- YPSe2S2 (P-1): r2SCAN+rVV10 shifted to the HSE06 gap n(589 nm) at 35° from c 2.44, index of refraction at 589 nm along a principal axis tilted 32° from b 2.56, index of refraction at 11° to the a-axis for a wavelength of 589 nm 2.67
- Hf3ZnAl3 (C2/m): r2SCAN meta-GGA ⟨ε2^inter⟩ (800–2500 nm) 25
- K2CrP2S7 (C2/m): r2SCAN+rVV10 highest spin moment in any atom-centred sphere 2.73 μB
- Sr2GaIrO6 (P21/c): r2SCAN meta-GGA mean atoms-in-molecules (AIM) charge on Sr 1.63 e, mean atoms-in-molecules (AIM) charge on Ga 2.06 e, mean atoms-in-molecules (AIM) charge on Ir 2.02 e, mean atoms-in-molecules (AIM) charge on O -1.22 e
- C4H7AgN2O3 (C2221): r2SCAN+rVV10 B0 32 GPa
- C8H7IO4 (Fdd2): r2SCAN+rVV10 calculated smallest direct gap 2.54 eV, bandgap calculated with spin–orbit coupling (SOC) 2.47 eV
- NaYNiH6 (F-43m): r2SCAN meta-GGA size of the H NMR quadrupolar coupling CQ 0.030 MHz, maximum hydrogen nuclear quadrupole resonance (NQR) frequency 0.028 MHz
- CsCdInAs2 (C2/m): r2SCAN+rVV10 calculated bandgap energy 0.58 eV
- SrPd2In2 (I4/mmm): r2SCAN meta-GGA N_4d(EF) of Sr in states/(eV·Sr atom) 0.36, N_4d(EF) of Pd in states/(eV·Pd atom) 0.19, N_5s(EF) of In in states/(eV·In atom) 0.052, N_5p(EF) of In in states/(eV·In atom) 0.53
- CsNaV2Cl8 (R-3): r2SCAN+U+rVV10 effective mass of conduction electrons within the a–b plane 10 mₑ, effective mass of electrons along the crystallographic c axis 15 mₑ
- CaYAu2 (Amm2): r2SCAN meta-GGA ħω_p 3.97 eV, rms Fermi velocity ⟨v_F²⟩^(1/2) 5.46 ×10⁵ m/s, ρ0λ product 18.4 ×10⁻¹⁶ Ω m², lowest Drude plasma frequency 3.27 eV, largest principal value of ωp 4.55 eV, product of resistivity and electron mean free path along the most favourable axis 15.1 ×10⁻¹⁶ Ω m²
- YPd2Ga2 (I4/mmm): r2SCAN meta-GGA real part of the dielectric constant at a wavelength of 633 nm -11, imaginary dielectric function ε2(633 nm) 9.1